Computed values

According to r2SCAN, HfZrZn2Ga2 (space group P-3m1) has a CIE 1976 lightness of 75, an a* coordinate in CIELAB color space of 2, a CIE b* of 4 and a C*ab of 4. At the r2SCAN level, YMg11 (space group I41/amd) shows a CIE 1976 lightness of 92, an a* coordinate in CIELAB color space of 0.00, a CIE b* of 0.00 and a C*ab of 0.00. According to r2SCAN, YHfNi2As2 (space group P6_3/mmc) has a CIE 1976 lightness of 71, an a* coordinate in CIELAB color space of 1, a CIE b* of 0.00 and a C*ab of 1. At the r2SCAN level, CuP2 (space group C2/c) shows a CIE 1976 lightness of 72, an a* coordinate in CIELAB color space of -2, a CIE b* of -3 and a C*ab of 3.